At the HSE06 hybrid DFT level, tetragonal As1 B1 In1 Sb1 (space group P4/mmm) shows a computed E_gap of 0.00 eV.

At the HSE06 hybrid DFT level, tetragonal Au₃Cu intermetallic (space group I4/mmm) shows a computed E_gap of 0.00 eV. In experiments on Au3Cu (ordered L1_2, Pm-3m), the band gap is 0 eV (metallic, no gap).

At the r2SCAN meta-GGA level, triclinic Ta₄Nb₇ intermetallic (space group P1̄) ((001) biaxial strain, ε = -1%) shows a computed E_gap of 0.00 eV.

According to HSE06 hybrid DFT, rhombohedral ruthenium gallium fluoride (RuGaF₆) (space group R3̄) has a computed E_gap of 2.79 eV.